Calculated properties

r2SCAN predicts that Ti5Pt3O in P63/mcm has a color coordinate L* of 77, a CIELAB a* (+ red, − green) of 6, a b* (CIELAB color) of 0.00 and a CIELAB chroma C* of 6.